Computed values

Calculations on Ca6SeTe2S3 (space group #5) with LDA (remark: doubtful: it includes the strain energy of another functional's geometry) yield a ΔH_mix relative to Ca6SeTe5 (C2/m) and Ca6SeS5 (C2/m) of 46.44 meV/atom.